DFT results

[a mean-field microkinetic model on rev-vdW-DF2 (worse than guessing on published processes)] RhCl3/HCOOH thermal ALD process for Rh on Rh(111), doses: 10 Pa for 2 s then 100 Pa for 10 s, with 5 s purges (remark: this model missed its lab check; unlimited, CVD-like growth from an endless supply of gas; growth may be false, as a reactant would probably just condense): net Rh growth per cycle (300 °C) = 4.6 atoms/nm², net Rh growth per cycle (400 °C) = 85 atoms/nm²
[a mean-field microkinetic model on r2SCAN+rVV10//rev-vdW-DF2 (worse than guessing on published processes)] thermal ALD of RhSi on Si-terminated MnP-type RhSi(011) (b < a < c) using CpRh(C2H4)2 followed by SiH2Cl2, doses: 10 Pa for 2 s then 100 Pa for 10 s, with 5 s purges (remark: this model missed its lab check; the model has no sink for the precursor's carbon, so any that stays limits growth; some by-products' volatility is assumed; self-limited growth, with solid C favoured): net Rh growth per cycle (400 °C) = 2.8 atoms/nm², net Si growth per cycle (400 °C) = 3.0 atoms/nm²